the aqueous conversion of [Fe(C3H5NO2S)(H2O)3]⁺ (octahedral, sextet, ligand bound by 1 amine N, 1 carboxyl O and 1 thiol S) to [Fe(C3H5NO2S)(H2O)4]⁺ (octahedral, sextet, ligand bound by 1 amine N and 1 thiol S), balanced by liquid water; ligand, in any protonation state: L-cysteinate by PBE0-D3(BJ)/SMD//B3LYP-D4 with no outer waters (remark: not checked against measurements; a ligand is largely a radical, so the oxidation state is only formal) -> standard Gibbs energy difference (products − reactants) at 25 °C 24.1 kJ/mol
aqueous conversion of [In(C10H8N2)(H2O)4]³⁺ (octahedral, singlet, ligand bound by 2 ring N) to [In(C10H8N2)(H2O)5]³⁺ (capped trigonal prismatic, singlet, ligand bound by 2 ring N), balanced by liquid water; ligand, in any protonation state: 2,2′-bipyridine by LC-ωPBE-D3(BJ)/SMD//B3LYP-D4 with no outer waters (remark: not checked against measurements) -> standard Gibbs energy difference (products − reactants) at 25 °C 22.4 kJ/mol
the aqueous conversion of [As(HO2)3(OH)3]⁻ (octahedral, singlet, ligand bound by 3 O, protonated at O ×3) to [AsO(HO2)3(OH)]⁻ (trigonal bipyramidal, singlet, ligand bound by 3 O, protonated at O ×3), balanced by liquid water; ligand, in any protonation state: peroxide by PBE0-D3(BJ)/SMD//B3LYP-D4 with no outer waters (remark: not checked against measurements) -> standard Gibbs energy difference (products − reactants) at 25 °C 2.7 kJ/mol
aqueous conversion of [WO(C6H4O2)(OH)2(H2O)] (distorted octahedral, singlet, ligand bound by 2 phenolic O) to [WO(C6H4O2)(OH)2] (square pyramidal, singlet, ligand bound by 2 phenolic O), balanced by liquid water; ligand, in any protonation state: catecholate by ωB97M-V/SMD//B3LYP-D4 with no outer waters (remark: not checked against measurements) -> standard Gibbs energy difference (products − reactants) at 25 °C 15.1 kJ/mol
aqueous conversion of [Co(C2H3N3)(H2O)5]²⁺ (octahedral, quartet, ligand bound by 1 ring N, protonated at ring N) to [Co(C2H3N3)(H2O)4]²⁺ (trigonal bipyramidal, quartet, ligand bound by 1 ring N, protonated at ring N), balanced by liquid water; ligand, in any protonation state: 1,2,3-triazole by ωB97M-V/SMD//B3LYP-D4 with no outer waters (remark: not checked against measurements) -> standard Gibbs energy difference (products − reactants) at 25 °C 20.0 kJ/mol
aqueous conversion of [Ce(SO4)(H2O)7]⁺ (dodecahedral, doublet, ligand bound by 1 sulfuryl O) to [Ce(SO4)(H2O)8]⁺ (tricapped trigonal prismatic, doublet, ligand bound by 1 sulfuryl O), balanced by liquid water; ligand, in any protonation state: sulfate by r2SCAN-D4/SMD//B3LYP-D4 with no outer waters (remark: not checked against measurements; Ce's f orbital was held fixed, which can move it by several kJ/mol) -> standard Gibbs energy difference (products − reactants) at 25 °C 1.3 kJ/mol
aqueous conversion of [Fe(H2NSO3)(H2O)5]²⁺ (octahedral, sextet, ligand bound by 1 sulfuryl O) to [Fe(H3NSO3)(OH)(H2O)4]²⁺ (octahedral, sextet, ligand bound by 1 sulfuryl O, protonated at amide N), balanced by liquid water; ligand, in any protonation state: sulfamate by r2SCAN-D4/SMD//B3LYP-D4 with no outer waters (remark: not checked against measurements) -> standard Gibbs energy difference (products − reactants) at 25 °C 2.9 kJ/mol
aqueous conversion of [FeF3(OH)(H2O)2]⁻ (distorted octahedral, sextet) to [FeF3(OH)(H2O)]⁻ (trigonal bipyramidal, sextet), equation balanced using liquid H2O by PBE0-D3(BJ)/SMD//B3LYP-D4 with no outer waters (remark: not checked against measurements) -> standard Gibbs energy difference (products − reactants) at 25 °C -13.4 kJ/mol
the aqueous conversion of [Fe(NH3)(OH)(H2O)3]⁺ (trigonal bipyramidal, quintet) to [Fe(NH3)(OH)(H2O)4]⁺ (octahedral, quintet), balanced by liquid water by ωB97M-V/SMD//B3LYP-D4 with no outer waters (remark: not checked against measurements) -> standard Gibbs energy difference (products − reactants) at 25 °C 1.9 kJ/mol
aqueous conversion of [Zn(C4H2O4)(H2O)5] (octahedral, singlet, ligand bound by 1 carboxyl O) to [Zn(C4H2O4)(H2O)4] (trigonal bipyramidal, singlet, ligand bound by 1 carboxyl O), balanced by liquid water; ligand, in any protonation state: maleate by LC-ωPBE-D3(BJ)/SMD//B3LYP-D4 with no outer waters (remark: not checked against measurements) -> standard Gibbs energy difference (products − reactants) at 25 °C 5.4 kJ/mol
aqueous conversion of [Ce(H2PO4)(H2O)7]²⁺ (square antiprismatic, doublet, ligand bound by 1 phosphoryl O, protonated at phosphoryl O ×2) to [Ce(H2PO4)(H2O)8]²⁺ (capped square antiprismatic, doublet, ligand bound by 1 phosphoryl O, protonated at phosphoryl O ×2), balanced by liquid water; ligand, in any protonation state: phosphate by r2SCAN-D4/SMD//B3LYP-D4 with no outer waters (remark: not checked against measurements; Ce's f orbital was held fixed, which can move it by several kJ/mol) -> standard Gibbs energy difference (products − reactants) at 25 °C 2.3 kJ/mol
aqueous conversion of [Hf(C3H4O3)(OH)2(H2O)3] (pentagonal bipyramidal, singlet, ligand bound by 1 alcohol O and 1 carboxyl O) to [Hf(C3H4O3)(OH)2(H2O)2] (octahedral, singlet, ligand bound by 1 alcohol O and 1 carboxyl O), balanced by liquid water; ligand, in any protonation state: L-lactate by ωB97M-V/SMD//B3LYP-D4 with 12 explicit outer waters and a learned potential's vibrations (remark: not checked against measurements; unsure by about 10 kJ/mol) -> standard Gibbs energy difference (products − reactants) at 25 °C 4.0 kJ/mol